We ran diffusion Monte Carlo on cohesion (with LDA's fixed nodes) on Al5B3C6 (Cm, No. 8) and found that its DMC cohesive energy is 5.88 eV per atom.